First-principles data

r²SCAN+rVV10, for the best-conducting or the mean polarisation gives ordered BaMg₀.₅Zn₁.₅Bi₂ [C222, no. 21] (wavelength: 633, thickness: 10) a photon energy at which the interband ε2 reaches 1 for the best-conducting or the mean polarization of 0.31 eV.